Ti4MoIr5 (space group P4/mmm); r2SCAN; resistivity times mean free path along worst axis: 11.4 ×10⁻¹⁶ Ω m²
fct iron platinum; r2SCAN; resistivity times mean free path along worst axis: 9.73 ×10⁻¹⁶ Ω m²; spin polarisation of current: 33 %
ZrAuSb$_{2}$ (space group No. 38); r2SCAN; resistivity times mean free path along worst axis: 13.5 ×10⁻¹⁶ Ω m²
Sc$_{2}$ZrCo$_{4}$Ge$_{4}$ (space group No. 71); r2SCAN; resistivity times mean free path along worst axis: 40.4 ×10⁻¹⁶ Ω m²
La2Pd3Al9 (space group C2/c); r2SCAN; resistivity times mean free path along worst axis: 47.6 ×10⁻¹⁶ Ω m²
Mg3In2Ga2 (space group P-1); r2SCAN; resistivity times mean free path along worst axis: 14.5 ×10⁻¹⁶ Ω m²
ScZr$_{2}$Ga$_{2}$ (space group No. 127); r2SCAN; resistivity times mean free path along worst axis: 22.6 ×10⁻¹⁶ Ω m²; spin polarisation of current: 52 %
Ca$_{2}$Cu$_{2}$Ga (space group No. 15); r2SCAN; resistivity times mean free path along worst axis: 24.8 ×10⁻¹⁶ Ω m²
Pd4Cu3Sb (space group Pmma); r2SCAN; resistivity times mean free path along worst axis: 17.1 ×10⁻¹⁶ Ω m²
ErRu2Ge2 (space group I4/mmm); r2SCAN; resistivity times mean free path along worst axis: 19.0 ×10⁻¹⁶ Ω m²
Mg5Pt4Au (space group P4/mmm); r2SCAN; resistivity times mean free path along worst axis: 14.8 ×10⁻¹⁶ Ω m²
MnFeNi$_{14}$ (space group No. 123); r2SCAN; resistivity times mean free path along worst axis: 8.50 ×10⁻¹⁶ Ω m²; spin polarisation of current: 71 %
FeNiCu (space group No. 44); r2SCAN; resistivity times mean free path along worst axis: 11.8 ×10⁻¹⁶ Ω m²; spin polarisation of current: 60 %
MgZrIn$_{2}$ (space group No. 123); r2SCAN; resistivity times mean free path along worst axis: 18.5 ×10⁻¹⁶ Ω m²
LaPdAuSn2 (space group P21/m); r2SCAN; resistivity times mean free path along worst axis: 27.6 ×10⁻¹⁶ Ω m²
Ni$_{8}$Sn$_{2}$Sb (space group No. 71); r2SCAN; resistivity times mean free path along worst axis: 16.2 ×10⁻¹⁶ Ω m²